First-principles data

| crystal | symmetry | system | functional | electron work function [eV] |
|---|---|---|---|---|
| Ba3Ge4 (010) surface | Immm | slab thickness = 10.0 Å | HISS | 3.06 |